r²SCAN+rVV10 run on C6H6BrCdNO3 [P-1] finished: nearest neighbours (H–O) = 0.97 Å, nearest neighbours (H–C) = 1.08 Å, nearest neighbours (C–O) = 1.25 Å, nearest neighbours (N–C) = 1.33 Å, nearest neighbours (C–C) = 1.39 Å, nearest neighbours (N–Cd) = 2.28 Å
r²SCAN run on LaHfPd4Al2 [P-6m2] finished: interband ε2 (3 eV) = 13, interband ε2 (5 eV) = 8.3
r²SCAN+U run on Ba3Sn2VO9 [C2/m] finished: volume = 13.5 Å³/atom
r²SCAN run on Cu2TeS3 [Cc] finished: distance to the next valence band = 0.02 eV